Calculated properties

formula & case & theory & remark & ¹⁷O isotropic hfcc [MHz] & ¹⁷O hyperfine principal value (smallest in magnitude) [MHz] & intermediate-magnitude ¹⁷O A-tensor principal component [MHz] & largest-magnitude principal value of the ¹⁷O hyperfine tensor [MHz] \\
\hline
low-density amorphous structure of InGaZnO$_4$ at 5.24 grams per cubic centimetre & O atom (neighbours Zn at 1.90 Å (which has 4 O), In at 2.02 Å (4 O), In at 2.18 Å (6 O); 2.43 Å from the defect) at interstitial H (charge 0; as H on metal; nearest metals Zn at 1.8 Å, In at 2.4 Å, Zn at 2.6 Å, In at 2.7 Å and Zn at 2.8 Å) & HSE06 on r2SCAN geometries & a learned potential made the glass; the structure isn't a minimum in HSE06; this form is never the stable one in HSE06 & -16.4 & 13.2 & 13.4 & -75.8 \\